{"formula": "BaBi2S4", "sg": "Cmcm", "case": "on the lattice of SrBi2S4", "xc": "DFT-r2SCAN", "remark": "doubtful", "k at 589 nm": 0.313}
{"formula": "Pb4SSe2Te", "sg": "F222", "xc": "DFT (LDA)", "remark": "doubtful", "k at 589 nm": 3.875}
{"formula": "BaLuCuFeO5", "sg": "P4mm", "xc": "DFT-r2SCAN", "remark": "not the ground state; doubtful: two programs disagree under PBEsol", "k at 589 nm": 0.210}
{"formula": "PbGe2Si5", "sg": "Pmm2", "case": "at 6 GPa", "xc": "DFT-PBEsol", "remark": "doubtful", "k at 589 nm": 0.928}